Calculated properties

Within G₀W₀@r2SCAN (with r2SCAN's spin-orbit coupling added), ordered In₀.₅Al₀.₅O in Pna2₁, orthorhombic is found to have a calculated direct bandgap Eg,dir (G0W0 with SOC) of 3.36 eV and a lowest direct bandgap relative to the fundamental bandgap (one-shot GW with spin-orbit interaction) of 0.54 eV.